Calculated properties

| Formula | Case | Method | Si–N(leaving group) Wiberg bond index | IAO charge on the central Si atom [e] | IAO charge q(N) of the leaving atom [e] | Wiberg index for the partially formed Si-O bond |
|---|---|---|---|---|---|---|
| the first transition state in the aqueous cleavage of the Si-N bond of Si(OSi(OH)3)(OH)2-NHSiH3 (a cluster model of nitride with silica on it) by water | 3 further explicit waters, in pure water, associative path; at this point: Si-O forms | ωB97M-V/SMD//B3LYP-D4 | 0.52 | 1.88 | -0.95 | 0.20 |